First-principles data

monoclinic ordered PbCd0.5Zn0.5Se2 (Pm, #6) was studied in DFT-PBEsol, where its heat of formation equals -0.44 eV per atom.